Relaxed structures from a DFT study of interstitial Ni at the P core of the 30° Shockley partial in InP (F-43m)

They can include metastable forms and reference structures, such as a clean host or a free molecule. Learned potentials proposed many of the starting structures, and made any amorphous part.

The defect in the dipole's cell (In288NiP288), relaxed in r2SCAN:
577
Lattice="22.3452 -20.4671 0.9988 21.172 20.4671 -0.9253 0 0 16.707" pbc="T T T"
P 13.003 9.786 -0.405
In 27.551 7.221 -0.256
P 27.515 9.779 -0.256
In 15.431 10.629 -0.274
In 29.909 10.651 -0.339
P 17.893 6.388 -0.227
P 25.145 6.375 -0.196
In 20.313 7.226 -0.191
P 20.282 9.781 -0.206
In 22.696 10.626 -0.202
P 15.464 13.19 -0.248
P 22.695 13.182 -0.162
In 17.888 14.041 -0.171
In 25.1 14.03 -0.198
In 25.221 3.819 -0.136
P 17.961 16.599 -0.077
P 25.119 16.583 -0.114
In 20.384 17.468 -0.056
In 15.869 0.442 0.033
In 22.945 0.414 0.024
P 13.531 -0.465 0.131
In 27.998 -2.979 0.235
In 13.547 -3.02 0.295
P 30.529 -7.231 0.392
P 32.975 -3.742 0.368
In 11.169 -6.532 0.495
In 32.948 -6.321 0.484
P 11.213 -4.009 0.51
P 8.737 -7.272 0.624
In 6.335 -3.023 0.737
In 35.415 -2.926 0.849
P 6.386 -0.466 0.861
In 4.055 0.46 0.985
P 42.958 -0.441 1.099
In 40.565 0.425 1.167
P 4.402 2.995 1.235
P 35.618 -0.394 1.28
In 6.853 3.823 1.277
P 6.915 6.382 1.413
In 35.926 3.889 1.518
P 9.975 -0.541 1.574
P 35.969 6.441 1.558
In 9.352 7.193 1.612
P 11.825 2.879 1.704
P 33.521 3.129 1.689
In 31.146 7.29 1.702
P 31.13 9.838 1.731
In 11.793 10.67 1.664
In 14.273 3.797 1.849
P 14.229 6.362 1.763
P 28.763 6.388 1.827
In 16.657 7.217 1.85
P 16.648 9.777 1.824
In 26.314 10.631 1.839
In 28.828 3.827 1.887
P 21.526 6.377 1.903
In 23.938 7.224 1.893
P 23.906 9.781 1.883
In 19.069 10.627 1.88
P 19.087 13.186 1.92
P 26.309 13.189 1.876
In 21.501 14.041 1.936
P 31.264 -0.453 1.978
P 19.184 2.975 1.953
P 26.429 2.97 1.956
In 21.598 3.822 1.968
P 21.559 16.599 2.03
In 23.969 17.466 2.001
P 24.179 -0.442 2.109
In 19.353 0.426 2.134
In 26.579 0.416 2.071
In 21.937 -16.62 2.249
P 16.953 -0.427 2.185
In 12.298 0.345 2.186
P 19.53 -17.483 2.298
P 22.006 -14.062 2.334
In 24.421 -13.212 2.338
In 21.996 -6.393 2.338
P 21.931 -3.838 2.263
In 17.104 -2.981 2.3
In 24.344 -2.993 2.27
In 33.508 0.662 2.332
In 17.2 -13.192 2.397
P 24.445 -10.653 2.37
P 17.202 -10.638 2.426
In 19.611 -9.794 2.374
In 26.866 -9.809 2.415
P 19.585 -7.238 2.358
P 26.857 -7.25 2.384
In 14.753 -6.401 2.447
P 14.708 -3.844 2.407
P 29.233 -3.84 2.356
In 31.652 -2.951 2.393
Ni 9.831 1.547 2.379
In 29.279 -6.397 2.46
In 9.944 -3.01 2.474
P 31.727 -10.695 2.563
In 12.373 -9.809 2.566
P 12.354 -7.257 2.609
P 34.162 -7.221 2.6
In 7.537 -6.42 2.72
In 36.596 -6.4 2.827
P 7.558 -3.863 2.784
P 36.656 -3.84 2.919
In 7.648 0.383 2.892
In 39.102 -3.008 3.018
P 2.97 -0.441 3.099
P 39.368 -0.459 3.237
In 0.582 0.434 3.159
In 36.978 0.375 3.35
P 8.192 2.918 3.302
P 37.098 2.96 3.571
P 10.59 6.306 3.728
In 34.773 7.273 3.663
In 10.671 3.736 3.82
In 32.38 3.988 3.805
P 32.344 6.517 3.794
In 13.005 7.214 3.836
P 13.006 9.786 3.773
In 29.926 10.663 3.831
P 17.885 6.373 3.95
In 27.557 7.238 3.916
P 27.525 9.795 3.918
In 15.431 10.637 3.902
P 15.454 13.2 3.929
P 15.521 2.963 3.974
P 30.036 2.968 3.963
In 17.951 3.816 4.023
In 25.22 3.823 4.037
P 25.153 6.38 3.978
In 20.306 7.22 3.985
P 20.284 9.778 3.969
In 22.698 10.629 3.974
P 22.709 13.188 4.013
In 17.878 14.042 4.01
In 25.117 14.042 3.979
In 30.124 0.388 4.106
P 22.817 2.971 4.063
P 17.94 16.599 4.113
P 25.171 16.603 4.065
In 20.36 17.465 4.127
P 27.734 -0.452 4.197
P 20.587 -0.437 4.208
In 15.688 0.421 4.249
In 22.98 0.419 4.188
P 23.135 -17.475 4.335
In 25.557 -16.615 4.335
In 20.723 -2.99 4.346
In 18.317 -16.628 4.395
P 25.629 -14.058 4.43
In 20.796 -13.209 4.427
P 23.208 -7.244 4.434
In 18.379 -6.396 4.449
P 18.32 -3.841 4.38
P 25.565 -3.847 4.377
In 27.985 -2.994 4.418
P 13.263 -0.454 4.407
P 18.388 -14.065 4.472
In 28.055 -13.214 4.496
P 28.092 -10.651 4.515
P 20.813 -10.649 4.461
In 16.001 -9.798 4.525
In 23.227 -9.801 4.454
P 15.975 -7.246 4.518
In 25.628 -6.403 4.461
P 32.989 -3.73 4.542
In 13.483 -3.004 4.486
P 13.6 -10.65 4.62
In 30.519 -9.799 4.628
P 30.533 -7.225 4.567
In 11.108 -6.339 4.665
In 32.952 -6.313 4.658
P 11.048 -3.741 4.674
P 8.732 -7.25 4.798
In 6.411 -3.025 4.92
In 35.455 -2.969 5.02
P 6.665 -0.465 5.075
In 33.594 0.655 5.13
In 4.245 0.433 5.158
P 42.879 -0.443 5.291
In 40.489 0.429 5.37
P 4.477 2.984 5.394
In 6.945 3.792 5.431
P 35.839 -0.471 5.483
P 6.941 6.362 5.572
In 35.952 3.897 5.676
P 35.976 6.447 5.739
In 9.364 7.204 5.785
In 11.795 10.675 5.84
P 33.565 3.107 5.862
P 14.237 6.364 5.948
In 31.139 7.3 5.9
P 31.127 9.844 5.912
P 11.886 2.891 5.975
In 28.815 3.832 6.029
P 28.757 6.392 5.999
In 16.663 7.221 6.027
P 16.65 9.78 5.997
In 26.31 10.619 6.016
P 19.191 2.975 6.125
P 26.419 2.97 6.13
In 14.308 3.803 6.055
In 21.604 3.821 6.142
P 21.527 6.376 6.078
In 23.939 7.22 6.066
P 23.902 9.776 6.059
In 19.072 10.627 6.055
P 19.092 13.185 6.092
P 26.298 13.174 6.059
In 21.506 14.043 6.108
P 31.471 -0.381 6.18
P 21.566 16.601 6.195
In 23.974 17.475 6.164
P 16.985 -0.441 6.293
P 24.151 -0.446 6.301
In 19.376 0.426 6.273
In 26.541 0.416 6.271
In 21.923 -16.616 6.426
P 21.927 -3.84 6.449
P 19.513 -17.48 6.474
P 22 -14.058 6.51
In 24.414 -13.2 6.514
P 24.446 -10.643 6.545
P 19.582 -7.237 6.542
In 21.994 -6.395 6.52
P 14.716 -3.866 6.544
P 29.26 -3.816 6.529
In 17.107 -2.993 6.458
In 24.34 -2.996 6.451
In 17.206 -13.188 6.573
P 17.203 -10.634 6.61
In 19.611 -9.793 6.555
In 26.869 -9.799 6.593
P 26.867 -7.238 6.56
In 14.759 -6.419 6.608
In 29.291 -6.379 6.634
In 31.682 -2.906 6.568
In 12.107 0.397 6.573
P 31.73 -10.688 6.734
In 12.372 -9.817 6.699
P 12.355 -7.266 6.692
P 34.16 -7.218 6.776
In 7.527 -6.454 6.91
In 9.929 -3.1 6.914
In 36.594 -6.401 7.017
P 7.53 -3.908 7.005
P 36.644 -3.844 7.127
In 39.082 -2.992 7.207
P 2.981 -0.429 7.209
In 0.591 0.439 7.285
In 7.684 0.451 7.259
P 39.308 -0.44 7.461
In 36.916 0.456 7.605
P 8.111 2.966 7.576
P 9.934 -0.629 7.748
P 37.098 3.011 7.761
In 34.76 7.285 7.839
P 10.579 6.327 7.908
P 13.007 9.792 7.948
In 10.576 3.75 7.969
In 32.365 3.905 7.953
P 32.352 6.46 7.96
In 13.001 7.22 8.012
In 29.908 10.641 8.014
P 29.999 3.002 8.128
P 17.899 6.389 8.127
In 27.55 7.218 8.097
P 20.285 9.783 8.147
P 27.513 9.774 8.097
In 15.435 10.633 8.079
P 15.465 13.194 8.105
In 30.179 0.454 8.21
P 15.574 2.974 8.159
P 22.813 2.967 8.243
In 17.984 3.838 8.204
In 25.22 3.818 8.217
P 25.143 6.373 8.157
In 20.318 7.228 8.162
In 22.699 10.629 8.151
P 22.699 13.185 8.192
In 17.889 14.043 8.183
In 25.104 14.035 8.157
P 25.129 16.59 8.242
P 27.786 -0.435 8.343
P 17.96 16.6 8.277
In 20.382 17.47 8.3
P 20.544 -0.434 8.396
In 15.867 0.439 8.393
In 22.947 0.414 8.378
P 23.148 -17.473 8.494
In 25.576 -16.615 8.48
In 20.706 -2.986 8.524
P 13.529 -0.483 8.5
In 18.328 -16.617 8.58
P 25.634 -14.058 8.592
In 20.799 -13.205 8.607
P 20.818 -10.646 8.638
In 23.232 -9.798 8.633
P 23.216 -7.241 8.611
In 18.365 -6.392 8.629
In 25.635 -6.395 8.635
P 18.299 -3.835 8.562
P 25.578 -3.839 8.552
In 27.998 -2.979 8.587
P 18.392 -14.057 8.652
In 28.064 -13.229 8.654
P 28.094 -10.662 8.685
In 15.985 -9.797 8.705
P 15.957 -7.241 8.703
P 30.529 -7.229 8.743
P 32.975 -3.74 8.721
In 13.551 -3.038 8.652
P 13.572 -10.624 8.797
In 30.518 -9.802 8.801
In 11.177 -6.568 8.838
In 32.948 -6.32 8.836
P 11.227 -4.051 8.847
P 8.738 -7.284 8.977
In 6.346 -3.008 9.097
In 35.414 -2.925 9.203
P 6.391 -0.444 9.244
In 4.057 0.472 9.353
P 42.952 -0.439 9.459
In 40.56 0.427 9.523
P 35.617 -0.393 9.633
P 4.41 3.006 9.59
In 6.861 3.838 9.647
P 6.923 6.393 9.767
In 35.924 3.891 9.872
P 35.967 6.443 9.912
P 9.978 -0.636 9.992
P 33.52 3.13 10.043
In 9.36 7.212 9.969
In 11.795 10.676 10.018
P 11.903 2.921 10.087
P 14.247 6.385 10.119
In 31.146 7.287 10.056
P 31.13 9.833 10.085
In 14.312 3.829 10.207
In 28.827 3.825 10.241
P 28.762 6.386 10.18
In 16.672 7.23 10.205
In 23.939 7.223 10.247
P 16.655 9.788 10.178
P 23.905 9.78 10.237
In 19.075 10.634 10.234
In 26.312 10.626 10.193
P 26.306 13.182 10.23
P 31.263 -0.453 10.332
P 19.193 2.976 10.313
P 26.428 2.969 10.31
In 21.604 3.822 10.324
P 21.527 6.377 10.258
P 19.091 13.192 10.274
In 21.506 14.045 10.29
In 26.58 0.415 10.424
P 21.564 16.603 10.383
In 23.975 17.469 10.355
P 16.957 -0.429 10.54
P 24.18 -0.442 10.463
In 12.25 0.408 10.501
In 19.356 0.426 10.488
P 19.531 -17.481 10.648
In 21.939 -16.618 10.595
P 21.931 -3.838 10.617
In 24.345 -2.993 10.623
P 22.006 -14.06 10.685
In 24.422 -13.211 10.688
P 24.445 -10.652 10.721
In 19.61 -9.794 10.728
P 19.584 -7.238 10.712
P 26.857 -7.249 10.735
In 21.996 -6.393 10.692
P 29.233 -3.838 10.709
In 17.106 -2.983 10.655
In 31.652 -2.95 10.746
In 33.507 0.663 10.686
In 17.199 -13.192 10.751
P 17.201 -10.638 10.781
In 26.867 -9.809 10.764
In 14.754 -6.406 10.803
In 29.278 -6.395 10.812
P 14.713 -3.849 10.765
In 9.964 -3.103 10.83
P 31.727 -10.682 10.913
In 12.375 -9.819 10.92
P 12.358 -7.269 10.963
P 34.162 -7.217 10.953
In 7.533 -6.436 11.073
P 7.56 -3.884 11.134
In 36.597 -6.397 11.181
In 7.824 0.429 11.17
P 36.656 -3.838 11.273
In 39.101 -3.007 11.372
P 2.969 -0.438 11.457
In 0.581 0.437 11.515
P 39.365 -0.458 11.592
In 36.975 0.377 11.704
P 8.138 2.933 11.717
P 37.098 2.962 11.923
In 34.772 7.275 12.02
In 10.594 3.731 12.104
P 10.584 6.314 12.078
P 32.344 6.518 12.15
P 13.006 9.789 12.125
In 32.379 3.989 12.159
In 13.001 7.217 12.187
In 29.925 10.659 12.186
P 15.534 2.972 12.33
P 30.036 2.969 12.317
P 17.89 6.376 12.306
P 25.152 6.379 12.332
In 20.31 7.224 12.34
In 27.557 7.237 12.27
P 20.287 9.781 12.323
P 27.525 9.793 12.272
In 15.431 10.639 12.255
In 22.701 10.633 12.328
P 15.454 13.202 12.282
In 25.124 14.051 12.332
P 22.818 2.97 12.42
In 17.96 3.82 12.383
In 25.221 3.823 12.392
P 22.715 13.193 12.367
In 17.879 14.043 12.364
P 25.19 16.613 12.414
In 22.981 0.419 12.542
In 30.123 0.389 12.46
P 17.941 16.6 12.466
In 20.361 17.464 12.479
P 27.734 -0.452 12.551
P 20.588 -0.438 12.562
In 15.675 0.427 12.589
P 23.128 -17.473 12.684
In 18.317 -16.627 12.746
In 25.547 -16.61 12.684
P 18.321 -3.841 12.736
P 25.565 -3.848 12.731
In 20.723 -2.99 12.701
P 13.242 -0.435 12.718
P 18.388 -14.064 12.825
P 25.628 -14.054 12.781
In 20.796 -13.209 12.78
In 28.051 -13.205 12.847
P 20.813 -10.649 12.814
In 23.228 -9.802 12.807
P 23.209 -7.244 12.788
In 18.379 -6.396 12.804
In 25.629 -6.403 12.813
In 13.48 -2.987 12.831
In 27.985 -2.994 12.773
P 28.091 -10.644 12.866
In 16 -9.798 12.881
P 15.975 -7.246 12.876
P 30.533 -7.221 12.92
P 32.989 -3.728 12.896
P 13.599 -10.647 12.981
In 30.518 -9.793 12.981
In 11.116 -6.359 13.025
In 32.953 -6.311 13.012
P 11.062 -3.769 13.037
P 8.734 -7.255 13.151
In 6.432 -2.997 13.263
In 35.455 -2.968 13.374
P 6.732 -0.438 13.359
In 4.289 0.429 13.488
In 33.594 0.656 13.485
P 42.877 -0.443 13.644
In 40.488 0.429 13.725
P 35.839 -0.47 13.837
P 4.437 2.983 13.754
In 6.873 3.818 13.793
P 6.928 6.381 13.929
In 35.953 3.898 14.03
P 35.977 6.447 14.094
In 9.358 7.21 14.134
P 33.565 3.107 14.216
In 11.794 10.674 14.193
P 11.845 2.901 14.277
P 14.231 6.366 14.299
In 31.14 7.302 14.256
P 31.127 9.847 14.268
In 14.274 3.803 14.387
In 28.816 3.833 14.384
P 21.528 6.376 14.433
P 28.758 6.393 14.353
In 16.659 7.22 14.379
In 23.94 7.221 14.42
P 16.649 9.78 14.351
P 23.903 9.777 14.413
In 19.071 10.627 14.409
In 26.311 10.622 14.369
P 19.093 13.185 14.445
P 26.3 13.177 14.412
P 31.471 -0.381 14.534
P 19.19 2.976 14.486
P 26.42 2.97 14.485
In 21.603 3.822 14.499
In 21.507 14.043 14.46
P 21.569 16.601 14.546
In 23.978 17.476 14.509
P 16.978 -0.437 14.635
In 19.371 0.426 14.623
In 26.541 0.416 14.625
P 24.152 -0.446 14.656
P 19.511 -17.48 14.827
In 21.919 -16.615 14.778
P 21.927 -3.84 14.803
In 17.104 -2.989 14.81
In 24.34 -2.996 14.805
P 21.999 -14.057 14.863
In 17.207 -13.188 14.927
In 24.413 -13.2 14.868
P 24.447 -10.642 14.899
In 19.612 -9.793 14.909
In 26.869 -9.796 14.947
P 19.583 -7.237 14.896
P 26.867 -7.236 14.913
In 21.995 -6.395 14.874
P 14.71 -3.853 14.893
P 29.26 -3.816 14.883
In 31.682 -2.906 14.923
In 12.115 0.416 14.894
P 17.204 -10.634 14.965
In 14.757 -6.407 14.962
In 29.291 -6.379 14.99
P 31.727 -10.684 15.087
In 12.372 -9.811 15.062
P 12.354 -7.259 15.063
P 34.16 -7.219 15.13
In 7.529 -6.446 15.259
In 9.933 -3.085 15.259
In 36.593 -6.401 15.371
P 7.535 -3.899 15.351
P 36.644 -3.844 15.481
P 2.996 -0.429 15.537
In 39.082 -2.993 15.561
In 0.602 0.436 15.63
In 7.701 0.445 15.587
P 39.308 -0.441 15.815
P 8.074 2.967 15.903
P 9.969 -0.606 16.037
In 36.917 0.455 15.959
P 37.099 3.01 16.114
In 34.761 7.286 16.194
In 10.533 3.744 16.282
In 32.366 3.906 16.307
P 10.568 6.322 16.253
P 32.353 6.461 16.315
In 12.99 7.213 16.364
P 15.547 2.974 16.5
P 30 3.002 16.482
In 30.179 0.454 16.564
P 22.814 2.967 16.598
In 17.963 3.837 16.555
P 20.54 -0.433 16.747
P 27.786 -0.435 16.697
In 25.556 -16.616 16.845
P 23.134 -17.475 16.851
In 18.33 -16.618 16.935
P 25.63 -14.059 16.948
P 18.297 -3.833 16.914
P 25.579 -3.839 16.906
In 20.705 -2.985 16.877
P 18.393 -14.058 17.006
In 20.8 -13.206 16.962
In 28.057 -13.222 17.015
P 28.091 -10.657 17.041
P 20.82 -10.647 16.992
In 23.233 -9.799 16.987
P 23.217 -7.241 16.965
In 18.365 -6.39 16.982
In 25.635 -6.396 16.99
In 15.986 -9.793 17.058
P 15.956 -7.236 17.054
P 13.574 -10.623 17.155
In 30.518 -9.805 17.159
